DFT results

DFT-r2SCAN run on InMnY3S7 (P63), at 600 K finished: cubic forces at classical thermal displacements percent of harmonic = 26, four phonon percent of heat carrying phonons scattering = 12, tunnelling percent of conductivity = 43